Computed values

| formula | symmetry | functional | result |
|---|---|---|---|
| rhombohedral HfSeH2 | R3m | vdW-DF-cx | Hill shear modulus 77.85 GPa; polycrystalline Young's modulus (Hill) 191.5 GPa; elastic modulus C11 252.4 GPa; elastic modulus C12 71.68 GPa; elastic modulus C13 40.59 GPa |
| tetragonal CaAgCsTe2 | I-4m2 | PET-OMat-S+D3(BJ) (machine-learned potential) | Hill shear modulus 10.44 GPa; polycrystalline Young's modulus (Hill) 26.57 GPa; elastic modulus C11 37.29 GPa; elastic modulus C12 13.15 GPa; elastic modulus C13 12.86 GPa; elastic modulus C33 25.41 GPa |